Computed values

RPBE//r2SCAN+rVV10 predicts that the reaction O-TaCl4* + AlHMe2 → O-TaHCl3* + AlMe2Cl (ligand swap with a co-reactant; following O-H* + TaCl5 → O-TaCl4* + HCl; the grafted Ta is bonded to one O and one OH of the surface) on SiO2(101) surface (α-cristobalite) bearing 4.9 OH/nm² as single silanols (1.63 nm² supercell) (remark: not checked against measurements; that state lies past the path's highest saddle) has an adsorption energy of the reactant before it reacts (negative values mean binding) of -0.75 eV.
HSE06-D3(BJ)//r2SCAN+rVV10 with a ωB97M-V cluster correction predicts that the reaction Si(SiH3)4(g) → Si(SiH3)3* + SiH3* (dissociative adsorption) at the two atoms of one dimer (bare Si and bare Si) on otherwise H-covered Si(001)-2×1 (2.36 nm² cell) (remark: not checked against measurements) has a ΔE_ads of the pre-reaction complex (negative when bound) of -0.79 eV and an E(product) − E(separated reactants) of -3.12 eV.